Simulation summary

4H-silicon carbide [P6₃mc], diffusion of Si-site B via Si vacancies, path: the lowest for long-range travel within one plane, charge -2
functional: DFT (PBEsol)
remark: a rival form or path lies close; the pair may not be bound; the supercell may bias an open shell's anisotropy; not checked against measurements
biaxial strain sensitivity of the activation energy for migration, (001) plane, tension positive: 70 meV/%
minimum strain derivative of the migration barrier over orientations, uniaxial stress along [100] (tensile strain positive): -21 meV/%
(∂E_m/∂ε)_max over orientations, uniaxial stress along [100], tension positive: 125 meV/%